formula; symmetry; system; functional; remark; result; lab value
Au₂Li₇N₃; R3̄m; -; PBE; -; "theoretical density 5.684 g/cm^3; mean nearest-neighbor separation 2.048 angstrom; a 6.377 angstrom; c lattice constant 12.06 angstrom; ⟨d⟩ from the Au site to its 2 NNs 2.068 angstrom"; -
TiNbN2; Pmm2; -; WC; -; "average DOS within approximately ±0.2 eV of the Fermi level 0.616 states/eV per atom; ⟨v_F⟩ 2.801 10⁵ m/s"; -
Sb₂Te₃; R3̄m; -; LDA; -; "C44 37.21 GPa; ν (Hill average) 0.243"; -
AlN; F-43m; -; PET-OMAD-S+D3(BJ) (machine-learned potential); -; "VRH shear modulus G 115.4 GPa; isotropic Young's modulus in the Voigt–Reuss–Hill (VRH) scheme 290.7 GPa; C11 289.1 GPa; C12 157.4 GPa; C44 168.0 GPa; ν (Hill average) 0.259"; "AlN (P63mc): shear modulus = 131 GPa, Poisson's ratio = 0.24 (ceramic, 298 K, hot-pressed); AlN (hexagonal, P63mc): Young's modulus = 350 GPa (ceramic, approximate)"
AlInO₃; Cm; -2.25% strain along [001], no Poisson relaxation; PW91; -; average electron effective mass 0.26 m_0; -
AlGaO₆Sc₂; Cm; +2.4% isotropic strain within the (100) plane; PBEsol; doubtful; hole effective mass m_h* harmonically averaged over directions 2.432 m_0; -
Ag₃In; P6̄m2; -; PET-OMAD-S (machine-learned potential); -; formation energy from the elements 0.04 eV/atom; -
In₃N₆ScY₂; C2; +0.8% [001] uniaxial strain; r2SCAN; -; mean atomic volume 13.2 Å³ per atom; -
CuO₆WZr; P4₂nm; +2% isotropic strain within the (110) plane; PET-OMat-S (machine-learned potential); -; mean atomic volume 12.3 Å³ per atom; -
BaPbO3; Imma; -1.5% uniaxial strain along [100]; GLLB-SC; -; calculated lowest direct bandgap 0.424 eV; -
AgAuZn₆; R3̄m; pressure: 5 GPa; PBEsol; -; average DOS within approximately ±0.2 eV of the Fermi level 0.166 states/eV per atom; -
Al₂InSb₃; P1; +4.5% strain along [001], no Poisson relaxation; PBE+D3(BJ); -; calculated energy band gap 0.37 eV; -